Simulation summary

[r2SCAN] La3Ni2Cu2Ge2Si2 [Immm]: average partial charge on lanthanum by Bader partitioning = 1.53 e, average partial charge on nickel by Bader partitioning = -0.63 e, average partial charge on copper by Bader partitioning = -0.31 e, average partial charge on germanium by Bader partitioning = -0.89 e, average partial charge on silicon by Bader partitioning = -0.48 e